## Ba₆SSe₅ (C2/m, #12), P atom occupying a Se lattice site (P_Se) (site 2 of 3), 1/15 substitution
HSE06 results
computed E_LUMO − E_HOMO: 1.175 eV
cell spin magnetic moment: 1 μB
maximum site-projected spin moment: 0.716 μB

## MgCd2ZnTe4 (R3m), Sb substituting for Te (next to 1 Cd and 3 Zn), 1 in 16
DD-PBE0 results
computed E_LUMO − E_HOMO: 0.000 eV

## stannite Cu2CdSiTe4 (I-42m), Sn substituting for Cu, 1 in 8
GGA-PBEsol results
computed E_LUMO − E_HOMO: 0.000 eV

## Hg7Se2Te5 (P1), V substituting for Hg (site 5 of 7), 1 in 14
HSE06 results
remark: doubtful: the moment doesn't fit the electron count, so bands are partly filled on this k-mesh
computed E_LUMO − E_HOMO: 0.000 eV
cell spin magnetic moment: 2.5 μB
maximum site-projected spin moment: 2.408 μB